{"formula": "BeGeN2", "sg": "Pna21", "case": "interstitial Na", "xc": "the study of a defect (r2SCAN, against HSE06's band edges)", "defect's formation energy in mid-gap, under the growth that favours it [eV]": 5.26, "interstitial's formation energy in mid-gap, from its element [eV]": 4.84}